compound, symmetry, case, functional, theoretical minimum direct band gap [eV]
InGa4P3As2, R3m, "+1.5% uniaxial strain along [11-20], other dimensions held", r2SCAN+rVV10, 1.082